According to r2SCAN meta-GGA, Zn2Mn5W7Si22 in P4/mmm, #123 has a volume per atom of 12.8 Å³ per atom.